First-principles data

According to HSE06 on r2SCAN geometries, an O atom (neighbours Zn at 1.99 Å (which has 5 O), In at 2.03 Å (5 O), In at 2.05 Å (5 O); 1.57 Å from the defect) at an O vacancy (charge +1; the missing O was bonded to 3 In and 1 Ga; nearest metals In at 2.0 Å, In at 2.1 Å, In at 2.4 Å, Ga at 2.4 Å and Ga at 2.9 Å) in non-crystalline InGaZnO₄ (remark: not checked against measurements; a learned potential made the glass; this form is never the stable one in HSE06) has an isotropic ¹⁷O hyperfine coupling of -59.4 MHz, a principal ¹⁷O hyperfine value (smallest in size) of -48.2 MHz, a principal ¹⁷O hyperfine value (middle in size) of -48.6 MHz and a principal ¹⁷O hyperfine value (largest in size) of -81.5 MHz.